Calculated properties

1. Ba4AlBi8 (Pmm2): r²SCAN+rVV10 states at the Fermi level per eV per atom of its element (Ba 5d) 0.26, states at the Fermi level per eV per atom of its element (Al 3p) 0.21, states at the Fermi level per eV per atom of its element (Bi 6s) 0.039, states at the Fermi level per eV per atom of its element (Bi 6p) 0.48
2. Sc2PtGa3 (P3m1): r2SCAN states at the Fermi level per eV per atom of its element (Sc 3d) 0.83, states at the Fermi level per eV per atom of its element (Pt 5d) 0.31, states at the Fermi level per eV per atom of its element (Ga 4s) 0.034, states at the Fermi level per eV per atom of its element (Ga 4p) 0.32
3. B-phase VO2: r²SCAN+U states at the Fermi level per eV per atom of its element (V 3d) 0.58, states at the Fermi level per eV per atom of its element (O 2p) 0.074
4. La2Rh4GeP3 (P-4m2): r2SCAN states at the Fermi level per eV per atom of its element (La 5d) 0.64, states at the Fermi level per eV per atom of its element (La 4f) 0.093, states at the Fermi level per eV per atom of its element (Rh 4d) 0.62, states at the Fermi level per eV per atom of its element (Ge 4s) 0.077, states at the Fermi level per eV per atom of its element (Ge 4p) 0.33, states at the Fermi level per eV per atom of its element (P 3p) 0.36
5. LaCeSi (I4/mmm): r2SCAN states at the Fermi level per eV per atom of its element (La 5d) 0.56, states at the Fermi level per eV per atom of its element (La 4f) 0.070, states at the Fermi level per eV per atom of its element (Ce 5d) 0.82, states at the Fermi level per eV per atom of its element (Ce 4f) 1.58, states at the Fermi level per eV per atom of its element (Si 3p) 0.18
6. CoIn2 (P-1): r2SCAN states at the Fermi level per eV per atom of its element (Co 3d) 0.81, states at the Fermi level per eV per atom of its element (In 5s) 0.066, states at the Fermi level per eV per atom of its element (In 5p) 0.23
7. Zr3RhGa5 (P-62m): r2SCAN states at the Fermi level per eV per atom of its element (Zr 4d) 0.69, states at the Fermi level per eV per atom of its element (Rh 4d) 0.26, states at the Fermi level per eV per atom of its element (Ga 4s) 0.008, states at the Fermi level per eV per atom of its element (Ga 4p) 0.10
8. PtSnP (P21/c): r2SCAN states at the Fermi level per eV per atom of its element (Pt 5d) 0.022, states at the Fermi level per eV per atom of its element (Sn 5s) 0.003, states at the Fermi level per eV per atom of its element (Sn 5p) 0.015, states at the Fermi level per eV per atom of its element (P 3p) 0.030
9. Ca6SbSe4 (Cmcm): r²SCAN+rVV10 states at the Fermi level per eV per atom of its element (Ca 3d) 0.051, states at the Fermi level per eV per atom of its element (Sb 5s) 0.00, states at the Fermi level per eV per atom of its element (Sb 5p) 0.019, states at the Fermi level per eV per atom of its element (Se 4p) 0.002
10. Ag6ZnAl2 (C2/c): r2SCAN states at the Fermi level per eV per atom of its element (Ag 4d) 0.037, states at the Fermi level per eV per atom of its element (Zn 3d) 0.004, states at the Fermi level per eV per atom of its element (Al 3p) 0.33
11. Ni8GaGe2 (C2/m): r2SCAN states at the Fermi level per eV per atom of its element (Ni 3d) 0.79, states at the Fermi level per eV per atom of its element (Ga 4s) 0.064, states at the Fermi level per eV per atom of its element (Ga 4p) 0.25, states at the Fermi level per eV per atom of its element (Ge 4s) 0.081, states at the Fermi level per eV per atom of its element (Ge 4p) 0.28
12. ScIr2SiB (I4mm): r2SCAN states at the Fermi level per eV per atom of its element (Sc 3d) 0.41, states at the Fermi level per eV per atom of its element (Ir 5d) 0.20, states at the Fermi level per eV per atom of its element (Si 3p) 0.14, states at the Fermi level per eV per atom of its element (B 2p) 0.097